Simulation summary

Calculations on an O atom (bonded to 3 In and 1 Zn; 2.48 Å from the defect) at an O vacancy holding two H (charge 0; as two H on metals; the missing O was bonded to 2 In and 1 Ga; nearest metals Ga at 1.8 Å, In at 2.1 Å, In at 2.4 Å, Ga at 3.4 Å and Zn at 3.5 Å) in amorphous 3:1:2 indium-gallium-zinc oxide with DFT-r2SCAN (remark: not checked against measurements; a learned potential made the glass; with the core hole its sign may differ) yield an O 1s binding energy shift in the initial-state approximation, relative to the O mean in the pristine film of -0.14 eV and an initial-state O 1s core-level binding energy shift relative to the same atom in the defect-free structure of 0.37 eV.